Calculations on a surface Co atom (bonded to 9 Co, and to 2 C of the adsorbate; 0.2 Å above the adsorbate-free surface's top heavy atom) beside reacted EtI (split into C2H5 (on Co) and I (on Co)) on clean Co(0001) (coverage 1.19 per nm²) with r2SCAN+rVV10 (remark: other products may be lower) yield a shortest Co–Co bond length of 2.46 Å, a Co-Co bond length (max) of 2.53 Å, a closest Co–C contact distance to the adsorbate of 2.15 Å and a Co-C bond length to adsorbate (max) of 2.35 Å.